Simulation summary

When LaSO3Cl (P21/m, no. 11) is calculated with HSE06+BSE (remark: doubtful), the binding energy E_b of the lowest-energy direct exciton is 1.504 eV, the first bright exciton energy E_X is 4.767 eV and the index of refraction n at a wavelength of 589 nm accounting for electron-hole attraction is 1.759.

We ran HSE06+BSE on YNbO4 (I41/amd, no. 141) and found that its binding energy E_b of the lowest-energy direct exciton is 0.829 eV, its first bright exciton energy E_X is 5.028 eV and its index of refraction n at a wavelength of 589 nm accounting for electron-hole attraction is 2.054.